compound & system & experiment & method & conduction band minimum below the vacuum level [eV] \\
\hline
4H-S$_{2}$Sn & 2D slab, 2L & S2Sn (P-3m1): electron affinity = 4.24 eV & DFT-LDA & 5.58 \\